First-principles data

RPBE//r²SCAN+rVV10 predicts that the etch step (*N)2(*NH)Si(NH2) + HF(g) + NH3(g) → (*N)(*NH)SiF(NH2) + *NH + NH3(g) (HF breaking the Si-N back bond (to *N), with NH3 as the proton's relay) on amorphous Si3N4 with 4.3 NH2 and 4.3 NH per nm² (at the Si that starts bonded to N at 1.71, N at 1.71, N at 1.81 and N at 1.85 Å, whose 1.81 Å bond breaks, 1.16 nm² cell) (remark: not checked against measurements; a better way to the gas may need less; its edge-sharing tetrahedra may be unusually reactive; one patch of a glass that a learned potential made; one site of one small amorphous model; the surface is metastable, as it has a lower form) has a desorption energy E_des of the volatile product of 0.17 eV.
HSE06-D3(BJ)//r²SCAN+rVV10 predicts that the reaction O-H* + Ta(NMe2)5 → O-Ta(NMe2)4* + HNMe2 (first ligand exchange) on monoclinic HfO2(-111) ALD starting surface with 2.3 terminal hydroxyls and 2.3 bridging hydroxyls (OH) per nm² (1.31 nm² cell) (remark: r2SCAN+rVV10 missed its lab check on barriers; a barrierless path may exist; the path ends above the lowest product, and the step's own rise may be far lower) has an overall reaction barrier, maximum energy rise from any state to a subsequent state, including product desorption of 0.81 eV.
PBEsol ΔSCF on r²SCAN+rVV10 geometries gives a C atom (in C4H10Al; bonded to 3 H and C, and to Cu of the surface; one of 2 alike) of reacted AlEt3 (split into C4H10Al (on Cu and O) and C2H5O (with O from the slab, with no bond to the surface)) on clean Cu2O(111) surface (coverage 0.81 per nm²) (remark: not checked against measurements; another termination may be more stable; the surface is metastable, as it has a lower form; other products may be lower) a C 1s core-level shift with respect to C bound to 3 H and one C in gas-phase triethylaluminum of -0.12 eV.
PBEsol ΔSCF on r²SCAN+rVV10 geometries gives an S atom (bonded to 2 Si and Ti of the surface) of reacted SF4 (split into S (on Si and Ti), 3 × F (on Ti) and F (on Si and Ti)) on bare (001) surface of C54-TiSi2 (coverage 0.64 per nm²) (remark: its lab check passed, but had no case like this; the thin slab distorts; the surface is metastable, as it has a lower form; other products may be lower) a S 2p3/2 BE (vs. E_F, one-point calibration to experiment) of 162.23 eV.
ωB97M-V/SMD//B3LYP-D4 gives the second intermediate in the aqueous oxidation of the Ge-Si bond of Ge(SiH3)2(OH)-SiH3 (a cluster model of SiGe) by H2O2 with F⁻ (3 further explicit waters, etchant at 1 mol/L, its parts already together, multistep oxidation; at this point: with the bond broken and nothing in its place) a Wiberg index of the scissile Ge–Si bond to the leaving group of 0.25, an IAO atomic charge at the Ge centre of -0.03 e and an IAO partial charge of the leaving silicon atom of 1.00 e.
HSE06 on r²SCAN geometries gives In-site Cu at the 30° P-core Shockley partial in indium monophosphide (InP) (space group F-43m, No. 216) (Burgers vector 1/6⟨112⟩, line along ⟨110⟩, glide plane (111), core structure: glide set, with its core atoms paired along the line, one defect per 16.7 Å of line) (remark: the same calculation in r2SCAN missed its lab check in Si; includes the potential of a charged line, which depends on the cell) a binding energy to the dislocation (positive = attractive) for a mid-gap Fermi level, charge state -1 at the core and -2 in the bulk of 0.67 eV, a segregation energy to the dislocation for charge state -1, sign chosen so that positive means attraction of 0.70 eV and a segregation energy to the dislocation for charge state -2, sign chosen so that positive means attraction of 0.48 eV.
rev-vdW-DF2 predicts that the reaction Hf(N(CH3)2)4* + H* → Hf(N(CH3)2)3* + HN(CH3)2* on Hf/N-terminated HfN(100) (remark: this method missed its lab check; the saddle is only one stage's, and another may be higher; a lower minimum lies just before the saddle; DFT didn't follow the whole path) has an activation energy relative to the separately adsorbed reactants of 1.60 eV.
r²SCAN with a full core hole predicts that an O atom (neighbours Ga at 1.87 Å (which has 4 O), Zn at 1.92 Å (4 O), Zn at 1.97 Å (4 O), Zn at 2.06 Å (4 O)) in amorphous 1:2:1 indium-gallium-zinc oxide (defect-free, quenched sample 7, 1 eV broadening, energy scale calibrated to ZnO's measured peak) (remark: such values missed their lab check; a learned potential made the glass) has an O K-edge onset energy (σ = 0.25 Mb) of 533.02 eV, a normalized first moment of the O K-edge XAS spectrum over 528–548 eV of 538.50 eV and an oxygen K-shell absorption peak energy E_p (only peak) of 536.2 eV.
r²SCAN-D4/SMD//B3LYP-D4 with no outer waters and a literature proton hydration energy gives the aqueous equilibrium [Bi(C2H5NO2)(OH)(H2O)3]²⁺ ⇌ [Bi(C2H4NO2)(OH)(H2O)3]⁺ + H⁺ (ligand, in any protonation state: glycinate) (remark: the same calculation in ωB97M-V/SMD missed its lab check; the method's mean absolute error on like measurements is 4.0 log units) a negative base-10 logarithm of the acid dissociation constant at 25 °C of 1.4.
HISS gives a pair made of a fluorine-for-oxygen substitution and the oxygen vacancy in α-quartz silicon(IV) oxide (space group P3_221, No. 154) (net spin 1 μB at charge 0 and 0 μB at charge -1, in a metastable form at charge 0) (remark: it has rearranged away from the named sites; such values missed their lab check) a vertical emission energy for radiative electron capture at charge state 0 of 0.30 eV, an E_opt (vertical), electron photoionization to the conduction band from charge -1 of 6.56 eV, a vertical photoluminescence energy for hole capture at charge -1 of 2.41 eV and a vertical valence-band-to-defect transition energy, initial charge 0 of 8.68 eV.
RPBE predicts that cadmium(II) telluride (CdTe) (space group F-43m, No. 216) (in biaxial tension in (111), equal strains in the plane, free along its normal) has a mean in-plane true stress σ_∥ (biaxial ε = 0.8%) of 0.47 GPa, a mean in-plane true stress σ_∥ (biaxial ε = 2%) of 1.11 GPa, a mean in-plane true stress σ_∥ (biaxial ε = 4%) of 2.07 GPa, a mean in-plane true stress σ_∥ (biaxial ε = 6%) of 2.87 GPa, a mean in-plane true stress σ_∥ (biaxial ε = 8%) of 3.50 GPa and a mean in-plane true stress σ_∥ (biaxial ε = 10%) of 3.99 GPa.
r²SCAN ΔSCF on r²SCAN+rVV10 geometries gives a Cl atom (bonded to Si of the surface) of adsorbed atomic Cl on Si(100)-(2×1), with one H on each dimer atom (coverage 0.85 per nm²) (remark: not checked against measurements; a bond of the surface opens) a chemical shift ΔE_b of the chlorine 2p3/2 binding energy relative to chlorine bonded to hydrogen in HCl vapour of -3.42 eV, an initial-state contribution to the chlorine 2p3/2 chemical shift from chlorine bonded to hydrogen in HCl vapour of -0.26 eV and a final-state component ΔE_final of the Cl 2p3/2 shift from Cl bonded to H in HCl gas of -3.16 eV.
r²SCAN on r²SCAN+rVV10 geometries predicts that a surface Zr atom (bonded to 6 O, and to N of the adsorbate; 1.3 Å below the adsorbate-free surface's top heavy atom) beside intact adsorbed NMe3 on clean m-ZrO2(-111) (coverage 0.75 per nm²) has a ground-state q_Bader(Zr) of 2.63 e and a final-state partial charge on Zr from Bader analysis, including the charge of the core hole of 2.65 e.
PBEsol on HSE06 geometries gives a calcium-for-tin substitution in cassiterite (tin(IV) oxide) (charge -1, spin 1/2, about Cs symmetry, nucleus: O with 2 Sn at 2.12 to 2.14 Å and 1 Ca at 2.37 Å, with the most spin) a ¹⁷O hyperfine coupling (A_xx + A_yy + A_zz)/3 of -17.1 MHz, an A_dip(¹⁷O) (A∥ = A_iso + 2A_dip) of -69.1 MHz, a ¹⁷O C_Q of -4.87 MHz and a local spin population from Voronoi analysis of 0.485 electrons.
r2SCAN meta-GGA predicts that a nitrogen-for-phosphorus substitution in ordered In0.5Al0.5P (space group P-4m2, No. 115) has a nearest-neighbour N–Al distance, charge state -2 of 1.84 Å and an off-centre displacement of the N atom at charge -2 of 0.53 Å.
DD-RSH-CAM predicts that a gold interstitial defect in 3C-carborundum (remark: a lower state may be missing; spin-orbit coupling matters here, and is left out; less sure for a partly filled d or f shell; a charge may not be stable; the guest may have taken a host atom's site; this method missed its lab check) has a transition level ε(3+/2+) measured from the VBM of 0.06 eV and a transition level ε(3+/2+) measured down from the CBM of 2.39 eV.
binary-encounter-Bethe (BEB) theory on G0W0 levels//ωB97X-D3(BJ) predicts that gaseous InMe3 (name: trimethylindium (TMIn)) (remark: not checked against measurements) has an electron energy at the ionization cross section maximum of 72 eV.
HISS predicts that a tungsten interstitial defect in alpha-aluminum(III) oxide (space group R-3c, No. 167) (net spin 0 μB at charge +4 and 1 μB at charge +3) (remark: the same atoms are lower as another defect; a lower electronic state was found; one charge is never the lowest (negative U); the spin is unsure; it has rearranged away from the named sites; such values missed their lab check) has a structural relaxation energy of the q = +4 state from the atomic positions of the q = +3 state of 1.27 eV, a Huang–Rhys factor in charge state +4, starting from the geometry of charge state +3 of 28, an effective mode energy in charge state +4, one-dimensional +4/+3 configuration coordinate of 36 meV, a structural relaxation energy of the q = +3 state from the atomic positions of the q = +4 state of 1.24 eV, a Huang–Rhys factor in charge state +3, starting from the geometry of charge state +4 of 27 and an effective mode energy in charge state +3, one-dimensional +4/+3 configuration coordinate of 37 meV.
r2SCAN meta-GGA gives N2 as a molecular interstitial in an amorphous oxide with cation composition Ga:Zn = 1:2 (charge 0, as an N2 molecule, with N bonded to Zn at 2.33 Å, and N bonded to no metal) (remark: a learned potential made the glass) a d_N–N of 1.093 Å, a highest harmonic wavenumber of the defect with the host atoms frozen of 2405 cm^-1 and a mean Bader charge on those nitrogen atoms of -0.02 e.
HSE06 on r²SCAN geometries predicts that substitutional C on the Ga site at the As core of the Lomer edge dislocation in gallium monoarsenide (GaAs) (space group F-43m, No. 216) (Burgers vector 1/2⟨110⟩, line along ⟨110⟩, glide plane (001), core structure: 5/7 ring, one defect per 16.0 Å of line) (remark: the same calculation in r2SCAN missed its lab check in Si; includes the potential of a charged line, which depends on the cell; the crystal between the cell's cores is strongly sheared) has a segregation energy to the dislocation for charge state +1, sign chosen so that positive means attraction of 1.21 eV.
CCSD(T)//ωB97X-D3(BJ) gives the protonolysis reaction SiH2ClN(CH3)2(g) + HCl(g) → SiHCl2N(CH3)2(g) + H2(g) a Δ_rH(298 K) of -85.7 kJ/mol.
optB88-vdW//rev-vdW-DF2 predicts that CO-precovered (3.0 nm⁻²), Si-terminated Mo3Si(110) with adsorbed SiH2I2 (1.35 nm² cell) (remark: the same calculation in rev-vdW-DF2 missed its lab check on clean surfaces; it may split as it lands) has an adsorption energy ΔE_ads (exothermic negative) of -1.70 eV.
r²SCAN+rVV10 predicts that Zr(NEtMe)4 adsorbed on a free monolayer of h-BN (coverage 0.74 per nm², intact) has an adsorbate charge state from Bader charge analysis (net charge, electron gain negative) of 0.00 e and a ΔE_vac on adsorption of -0.02 eV.
rev-vdW-DF2 predicts that one Bi adatom on bare c-TaN(100) (distorted) (remark: the same calculation in r2SCAN+rVV10 missed its lab check on metal adatoms; a soft, vacancy-free slab, unlike the real crystal) has an energy of adsorption from the free atom (negative for stable adsorption) of -2.909 eV.